PBEsol on rescaled r²SCAN geometries predicts that the interstitial-interstitial N–O complex in Ru (space group P63/mmc) (96-atom host supercell) (remark: not checked against measurements) has a binding energy Eb in the most energetically favorable arrangement identified (positive values indicate attraction) of 0.017 eV. PBEsol on rescaled r²SCAN geometries gives the Al-Ti complex formed by replacing two Mo atoms with one Al and one Ti in Mo (space group Im-3m) (3.10 Å pair in a 108-site cell, parent sites 3.15 Å apart, 4 host atoms common to both first shells) (remark: the same calculation in r2SCAN missed its lab check on indium's pairs in Cu and Ag) a pair binding energy (positive when binding is favorable) of -0.095 eV. RPBE on rescaled r²SCAN geometries gives the Mn_Cu-C_i pair in CuAl2 (space group I4/mcm) (θ phase, supercell of 96 sites, pair separation 5.69 Å, no common host neighbour, C coordinated by 4 Al) (remark: not checked against measurements; the functionals find different magnetic states; may not be converged with the k-mesh) a pair binding energy (positive when binding is favorable) of -0.015 eV.